Simulation summary

Calculations on migration of the Hf interstitial in 3C-SiC (4+ charge state) with CCSD(T) embedded in RPA+ (remark: r2SCAN's value in the smaller cell, where this and the later corrections are taken, differs from the larger cell's by 0.23 eV; HSE06's own value at that k-point differs by 0.38 eV from that with the cell's usual sampling, so the defect's levels disperse or its state differs; this method missed its lab check) yield an energy barrier for migration in three dimensions of 2.40 eV.
Calculations on migration of the Ge interstitial in monoclinic ZrO₂ (4+ charge state) with RPA+ on r2SCAN's orbitals (remark: this method missed its lab check) yield a (1 0 0) in-plane migration barrier of 2.73 eV.
With HSE06, we obtain for vacancy-mediated Ca diffusion on the Ga sublattice in zinc-blende GaAs in F-43m, #216 (4- charge state) (remark: The guest and the vacancy have formal charges of one sign, so they may repel, and be kept together only by the definition; The r2SCAN search in 216 sites also met a path whose top is at only about 1.9 eV; The lowest form's or the saddle's largest moves, in the smaller cell and then in HSE06, add up to over 0.8 Å, so HSE06's value is less sure) a 3D migration energy barrier Em of 2.09 eV.
With r2SCAN, we obtain for migration of the Zn interstitial in hexagonal BN in P6₃/mmc, #194 (neutral charge state) an energy barrier for migration within the (0 0 1) plane of 0.04 eV.
Calculations on migration of the O interstitial in orthorhombic YF₃ (neutral charge state) with RPA+ on HSE06's orbitals (remark: In earlier runs, with structures that HSE06 relaxed itself, its barrier was 0.74 eV, so r2SCAN's may not suit this or the later methods; this method missed its lab check) yield an energy barrier for migration in three dimensions of 0.85 eV.
With r2SCAN, we obtain for migration of the N interstitial in α-quartz GeO₂ in P3₁21, #152 (1- charge state) a 3D migration energy barrier Em of 1.76 eV.
Calculations on migration of the Ba vacancy in BaAuAs in P6₃/mmc, #194 (path: the easiest) with r2SCAN+rVV10 on a learned potential's paths yield a diffusion barrier of 1.98 eV.
Calculations on vacancy-mediated Mg diffusion on the Al sublattice in fcc Al in Fm-3m, #225 with r2SCAN yield a 3D migration energy barrier Em of 0.71 eV, a highest TS energy among impurity hops of 0.61 eV, a diffusivity activation energy EA of 1.48 eV, a vacancy formation energy (VFE) of 0.79 eV and a vacancy–solute binding energy (positive values indicate attraction) of 0.02 eV. When Al (fcc, Fm-3m) is measured, the activation energy of diffusion is 130 kJ/mol (for Mg).
With RPA+ on HSE06's orbitals, we obtain for migration of the Cu interstitial in tetragonal SrTiO₃ (1+ charge state) (remark: this method missed its lab check) an energy barrier for migration in three dimensions of 1.19 eV.
Calculations on migration of the Cu vacancy in enargite-type Cu₃PS₄ (ion charge: 1, path: the easiest) with r2SCAN on a learned potential's paths yield a diffusion barrier of 0.80 eV.
Calculations on vacancy-mediated F diffusion on the O sublattice in β-Ga₂O₃ (1+ charge state) with r2SCAN (remark: this method missed its lab check) yield an activation energy for migration along [0 1 0] of 3.37 eV.
With HSE06, we obtain for migration of the Hf interstitial in rutile SnO₂ in P4₂/mnm, #136 (4+ charge state) a migration barrier Em in the [0 0 1] direction of 1.25 eV.